{"compound": "Mo substituting for Si at the coincidence interface of Si-terminated CoSi2(111) with N-terminated WC-type TaN(0001)", "system": "one solute atom per 0.86 nm², matched at 7:12 surface cells, rotated by 10.9°, TaN strained by -2.2% and -2.2%", "method": "RPBE", "remark": "not checked against measurements; an idealized interface, with no sites tried inside the TaN; a lower structure may exist; the clean interface may be only metastable", "segregation energy from a substitutional site in bulk CoSi2 (negative if bound) (most stable site) [eV]": -0.77}